Within DFT (r2SCAN), hexagonal Cd1 Ga1 La1 (P6₃/mmc) is found to have a magnetization M of 0.04 Bohr magnetons per atom.
cubic Co1 V7 (Im3̄m) was studied in DFT (r2SCAN), where its magnetization M equals 0.11 Bohr magnetons per atom.
Within r2SCAN+rVV10, hexagonal Cl1 Gd2 Ni2 (P6̄m2) (remark: the magnetic order is undecided) is found to have a magnetization M of 2.99 Bohr magnetons per atom.
monoclinic Al1 In1 Te3 (Cc) was studied in HSEsol, where its magnetization M equals 0.00 Bohr magnetons per atom.
Within DFT (r2SCAN), rhombohedral As2 Gd1 Th1 (R3̄m) (remark: the magnetic order is undecided) is found to have a magnetization M of 0.00 Bohr magnetons per atom.
Within DFT (r2SCAN), tetragonal In2 Lu1 Sn1 (P4/mmm) is found to have a magnetization M of 0.00 Bohr magnetons per atom.
rhombohedral Bi4 Se1 Te2 (R3̄m) was studied in DFT (LDA), where its magnetization M equals 0.00 Bohr magnetons per atom.
rhombohedral As1 Bi3 S3 (R3m) was studied in DFT (r2SCAN), where its magnetization M equals 0.00 Bohr magnetons per atom.
Within DFT (r2SCAN), Co4SnSb12 (Im-3) is found to have a magnetization M of 0.00 Bohr magnetons per atom.
Within optB86b-vdW, tetragonal Nb3 S2 (I4/mmm) is found to have a magnetization M of 0.00 Bohr magnetons per atom.
Within r2SCAN+U, orthorhombic O4 Ti1 V1 (Cmmm) is found to have a magnetization M of 0.00 Bohr magnetons per atom.
monoclinic Cr2 Cs1 Te4 (P2/m) was studied in DFT (r2SCAN) (remark: the magnetic order is undecided), where its magnetization M equals 0.80 Bohr magnetons per atom.
monoclinic B2 Ba1 O5 Zn1 (C2) was studied in DFT (r2SCAN), where its magnetization M equals 0.00 Bohr magnetons per atom.
cubic Fe4 Y1 Zr1 (F4̄3m) was studied in DFT (r2SCAN), where its magnetization M equals 1.16 Bohr magnetons per atom.
Within DFT (r2SCAN), LaP2 (Cc) is found to have a magnetization M of 0.00 Bohr magnetons per atom.
trigonal C4 Ga4 Zr1 (P3̄m1) was studied in DFT (r2SCAN), where its magnetization M equals 0.00 Bohr magnetons per atom.
Within DFT (r2SCAN), tetragonal N1 Ta1 Ti1 (P4/nmm) is found to have a magnetization M of 0.00 Bohr magnetons per atom.
rhombohedral Ag3 Au1 O2 (R3̄m) was studied in DFT (r2SCAN), where its magnetization M equals 0.00 Bohr magnetons per atom.
orthorhombic Se1 Si2 (Pmmn) was studied in optB86b-vdW, where its magnetization M equals 0.00 Bohr magnetons per atom.
TlYS2 (R-3m) was studied in DFT (r2SCAN), where its magnetization M equals 0.00 Bohr magnetons per atom.
hexagonal Cs1 Er1 Te2 (P6₃/mmc) was studied in HSEsol (remark: 4f moments left out), where its magnetization M equals 0.00 Bohr magnetons per atom.
orthorhombic GaO (gallium monoxide) (Imm2) was studied in r2SCAN+rVV10, where its magnetization M equals 0.00 Bohr magnetons per atom.
cubic O1 Ti3 Zn2 (P4₁32) was studied in DFT (r2SCAN) (remark: the magnetic order is undecided), where its magnetization M equals 0.26 Bohr magnetons per atom.
Within DFT (r2SCAN), NaFe2Mo2O8(OH)·H2O (Cm) (remark: the magnetic order is undecided) is found to have a magnetization M of 0.00 Bohr magnetons per atom.